Computed values

Crystal, Symmetry, Functional, Result, lab value
monoclinic Sr-Pd-Au-Zn compound Sr₄Pd₃AuZn₄, Pm, r2SCAN meta-GGA, density 6.914 g/cm³; mean distance to the nearest neighbour 2.836 Å; lattice constant a 7.527 Å; lattice constant b 4.580 Å; lattice constant c 7.860 Å; β of the conventional cell 90.07 °, -
trigonal vanadium rhenium oxide VRe₂O₈, P3̄m1, r²SCAN+rVV10, density 5.570 g/cm³; mean distance to the nearest neighbour 1.768 Å; lattice constant a 5.729 Å; lattice constant c 5.783 Å; mean distance from Re to its 4 nearest neighbours 1.748 Å, -
orthorhombic W-Pd-Pt compound W₂Pd₃Pt₃, C222, r2SCAN meta-GGA, density 17.54 g/cm³; mean distance to the nearest neighbour 2.725 Å; lattice constant a 5.449 Å; lattice constant b 8.104 Å; lattice constant c 5.456 Å; mean distance from Pd to its 12 nearest neighbours 2.773 Å, -
monoclinic GeBiSbTe₄, P2₁/m, r²SCAN+rVV10, density 6.781 g/cm³; mean distance to the nearest neighbour 2.957 Å; lattice constant a 7.456 Å; lattice constant b 4.300 Å; lattice constant c 14.18 Å; β of the conventional cell 100.0 °, -
monoclinic barium strontium hafnium selenide BaSrHfSe₄, Pm, HSE06 hybrid DFT, density 5.253 g/cm³; mean distance to the nearest neighbour 2.686 Å; lattice constant a 7.382 Å; lattice constant b 7.281 Å; lattice constant c 8.909 Å; β of the conventional cell 108.2 °, -
cubic Gd-Sc-Cu-Ga compound Gd₃ScCu₁₆Ga₄, P4̄3m, GGA-PBEsol, density 8.800 g/cm³; mean distance to the nearest neighbour 2.568 Å; lattice constant a 6.993 Å; mean distance from Gd to its 16 nearest neighbours 2.951 Å; mean distance from Sc to its 16 nearest neighbours 2.877 Å, -
monoclinic Cd₄ZnHgS₃Te₃, Cm, HSE06 hybrid DFT, density 5.684 g/cm³; mean distance to the nearest neighbour 2.573 Å; lattice constant a 22.81 Å; lattice constant b 4.327 Å; lattice constant c 7.073 Å; β of the conventional cell 90.55 °, -
orthorhombic barium aluminum gallium selenide BaAlGaSe₄, Ama2, r2SCAN meta-GGA, density 4.445 g/cm³; mean distance to the nearest neighbour 2.540 Å; lattice constant a 11.49 Å; lattice constant b 11.44 Å; lattice constant c 6.251 Å; mean distance from Ga to its 4 nearest neighbours 2.425 Å, -
monoclinic Ag₂Al₂S₃O, C2, GGA-PBEsol, density 4.000 g/cm³; mean distance to the nearest neighbour 2.102 Å; lattice constant a 11.23 Å; lattice constant b 5.620 Å; lattice constant c 5.665 Å; β of the conventional cell 117.5 °, -
monoclinic Ta-Ag-Pt compound TaAgPt₃, Cm, r2SCAN meta-GGA, density 18.28 g/cm³; mean distance to the nearest neighbour 2.748 Å; lattice constant a 8.938 Å; lattice constant b 3.909 Å; lattice constant c 6.298 Å; β of the conventional cell 133.8 °, -
monoclinic yttrium gallium germanide Y₅GaGe₃, Cm, r2SCAN meta-GGA, density 5.629 g/cm³; mean distance to the nearest neighbour 2.828 Å; lattice constant a 10.90 Å; lattice constant b 4.314 Å; lattice constant c 9.889 Å; β of the conventional cell 111.8 °, -
tetragonal tin cadmium mercury sulfide SnCd₂HgS₄, I4̄, HSE06 hybrid DFT, density 5.049 g/cm³; mean distance to the nearest neighbour 2.589 Å; lattice constant a 6.063 Å; lattice constant c 12.03 Å; mean distance from Hg to its 4 nearest neighbours 2.586 Å; mean distance from Cd to its 4 nearest neighbours 2.562 Å, -
triclinic Ca-Mg-Zn-In compound Ca₂Mg₃ZnIn, P1̄, r2SCAN meta-GGA, density 3.075 g/cm³; mean distance to the nearest neighbour 2.984 Å; lattice constant a 5.981 Å; lattice constant b 7.779 Å; lattice constant c 8.889 Å; mean distance from Zn to its 10 nearest neighbours 3.090 Å, -
tetragonal CsRbK₂Sr₄Bi₄, I4mm, HSE06 hybrid DFT, density 4.274 g/cm³; mean distance to the nearest neighbour 3.480 Å; lattice constant a 8.119 Å; lattice constant c 17.48 Å; mean distance from Rb to its nearest neighbour 3.695 Å; mean distance from Cs to its nearest neighbour 3.752 Å, -
ZrTi3Se8, P-3m1, r²SCAN+D3(BJ), density 5.279 g/cm³; mean distance to the nearest neighbour 2.570 Å; lattice constant a 7.210 Å; lattice constant c 6.055 Å; mean distance from Ti to its 6 nearest neighbours 2.562 Å; mean distance from Zr to its 6 nearest neighbours 2.653 Å, -
trigonal lithium magnesium cobalt oxide Li₉MgCo₂O₃, P3̄m1, r2SCAN meta-GGA, density 2.274 g/cm³; mean distance to the nearest neighbour 2.107 Å; lattice constant a 5.648 Å; lattice constant c 6.678 Å; mean distance from Mg to its 12 nearest neighbours 2.843 Å; mean distance from Co to its 12 nearest neighbours 2.777 Å, -
monoclinic Ga₈Al₂N₄As₃P₃, Pm, r2SCAN meta-GGA, density 4.750 g/cm³; mean distance to the nearest neighbour 2.122 Å; lattice constant a 6.328 Å; lattice constant b 3.643 Å; lattice constant c 15.09 Å; β of the conventional cell 98.10 °, -
tetragonal Rh-Ag compound Rh₄Ag₅, I4/mmm, r2SCAN meta-GGA, density 11.25 g/cm³; mean distance to the nearest neighbour 2.757 Å; lattice constant a 8.344 Å; lattice constant c 4.033 Å; mean distance from Ag to its 12 nearest neighbours 2.808 Å, -
orthorhombic MgZn₃Se₂S₂, Cmm2, GGA-PBEsol, density 4.250 g/cm³; mean distance to the nearest neighbour 2.380 Å; lattice constant a 7.852 Å; lattice constant b 7.910 Å; lattice constant c 5.568 Å; mean distance from S to its 4 nearest neighbours 2.370 Å, -
rhombohedral MgLa₂FeSe₃S₃, R3, GGA-PBEsol, density 5.428 g/cm³; mean distance to the nearest neighbour 2.462 Å; lattice constant a 7.019 Å; lattice constant c 14.87 Å; mean distance from S to its 2 nearest neighbours 2.394 Å; mean distance from Se to its 2 nearest neighbours 2.525 Å, -
tetragonal lithium aluminum gallium selenide Li₂AlGaSe₄, P4̄2m, HSE06 hybrid DFT, density 3.850 g/cm³; mean distance to the nearest neighbour 2.437 Å; mean distance from Ga to its 4 nearest neighbours 2.432 Å; mean distance from Al to its 4 nearest neighbours 2.407 Å, -
triclinic Ge₂SbAsF₁₀, P1, r²SCAN+rVV10, density 4.152 g/cm³; mean distance to the nearest neighbour 1.877 Å; lattice constant b 6.367 Å; lattice constant c 7.089 Å; mean distance from Sb to its 5 nearest neighbours 2.178 Å; mean distance from As to its 5 nearest neighbours 2.027 Å, -
trigonal lithium silver lutetium telluride Li₃AgLu₄Te₈, P3̄m1, HSE06 hybrid DFT, density 6.904 g/cm³; mean distance to the nearest neighbour 3.023 Å; lattice constant a 8.518 Å; lattice constant c 7.079 Å; mean distance from Li to its 6 nearest neighbours 3.019 Å; mean distance from Ag to its 6 nearest neighbours 3.041 Å, -
monoclinic niobium vanadium molybdenum silicide NbV₂Mo₃Si₂, C2, r2SCAN meta-GGA, density 7.834 g/cm³; mean distance to the nearest neighbour 2.480 Å; mean distance from V to its 14 nearest neighbours 2.817 Å; mean distance from Nb to its 14 nearest neighbours 2.821 Å, -
orthorhombic GeSSe, Pccm, r²SCAN+D3(BJ), density 3.681 g/cm³; mean distance to the nearest neighbour 2.298 Å; lattice constant a 6.049 Å; lattice constant b 9.170 Å; lattice constant c 5.975 Å; mean distance from Ge to its 4 nearest neighbours 2.298 Å, GeSSe (β): density = 3.6 g/cm³ (after shock compression)
rhombohedral lanthanum scandium oxide (LaScO₃), R3̄, HSE06 hybrid DFT, density 5.380 g/cm³; mean distance to the nearest neighbour 2.149 Å; lattice constant a 5.681 Å; lattice constant c 15.36 Å; mean distance from Sc to its 6 nearest neighbours 2.140 Å, "LaScO3 (perovskite, Pnma): density = 5.786 g/cm³ (from unit-cell volume)"
monoclinic lead cadmium tin telluride PbCd₃SnTe₅, Cm, r2SCAN meta-GGA, density 7.151 g/cm³; mean distance to the nearest neighbour 3.038 Å; lattice constant a 13.85 Å; lattice constant b 6.285 Å; lattice constant c 9.783 Å; β of the conventional cell 134.8 °, -
orthorhombic Ta-Nb-W-Al compound TaNb₂W₆Al₃, Immm, GGA-PBEsol, density 13.58 g/cm³; mean distance to the nearest neighbour 2.733 Å; lattice constant a 4.479 Å; lattice constant b 6.307 Å; lattice constant c 13.43 Å; mean distance from Ta to its 8 nearest neighbours 2.748 Å, -
In3GaAlAs3Sb2, Cm, r2SCAN meta-GGA, density 5.264 g/cm³; mean distance to the nearest neighbour 2.591 Å; lattice constant a 35.50 Å; lattice constant b 4.318 Å; lattice constant c 7.504 Å; β of the conventional cell 93.96 °, -
cubic scandium magnesium cadmium sulfide Sc₄MgCdS₈, F4̄3m, GGA-PBEsol, density 3.172 g/cm³; mean distance to the nearest neighbour 2.495 Å; lattice constant a 10.63 Å; mean distance from Cd to its 4 nearest neighbours 2.491 Å; mean distance from Mg to its 4 nearest neighbours 2.449 Å, -
tetragonal cadmium mercury sulfide CdHgS₂, P4/mmm, r2SCAN meta-GGA, density 7.537 g/cm³; mean distance to the nearest neighbour 2.747 Å; mean distance from Cd to its 6 nearest neighbours 2.749 Å; mean distance from Hg to its 6 nearest neighbours 2.749 Å, -
orthorhombic Sc₄CSeS₂, Cmmm, r2SCAN meta-GGA, density 4.073 g/cm³; mean distance to the nearest neighbour 2.453 Å; lattice constant a 7.398 Å; lattice constant b 10.31 Å; lattice constant c 3.582 Å; mean distance from Se to its 6 nearest neighbours 2.817 Å, -